crystal  case  functional  remark  result
fluorinated wurtzite ZnO(10-10) with 11.9 F/nm²  reaction Zn(NH2)* + F* → Zn vacancy + ZnF(NH2)(g) at a top Zn atom (originally bonded to 4 F and 1 O), cell area 1.34 nm²  r2SCAN+rVV10  not checked against measurements; the surface is metastable, as it has a lower form  etch product desorption energy 3.22 eV
alpha-quartz SiO2  F in an interstitial position paired with a B atom occupying a Si lattice site, charge -1, C1 symmetry, local vibrational mode: the 3rd highest of 4, in a phonon gap  r²SCAN  -  fraction of the mode's kinetic energy on an O atom 1.37 Å from the defect's B (larger fraction of 2 such atoms) 0.26; mode kinetic energy fraction on the top contributor of 3 nearby Si atoms 0.23; KE(defect B)/KE(mode) 0.18; mode kinetic energy fraction on O at 1.37 Å from the defect B atom (lower value of 2 such neighbors) 0.08; fractional contribution to the kinetic energy of the mode from one oxygen atom located 1.36 Å from the defect boron 0.07; fractional contribution of a nearby silicon atom to the kinetic energy of the mode (2nd highest of 3 such contributions) 0.07